Simulation summary

r²SCAN+rVV10 gives Cu2VS4 (P-42m) an exfoliation energy of 18.6 meV/Å², an exfoliation energy of 77 meV/atom, an exfoliation energy from a better stacking of 20.0 meV/Å², a layer states at Fermi level of 0.52 per eV per atom and a layer work function of 6.05 eV.
r²SCAN+rVV10 gives Tb2S2IBr (Pmm2) (remark: 4f levels left out) an exfoliation energy of 12.4 meV/Å², an exfoliation energy of 46 meV/atom, a layer ionisation energy of 6.96 eV, a layer electron affinity of 3.79 eV and a layer thickness between outermost nuclei of 6.47 Å.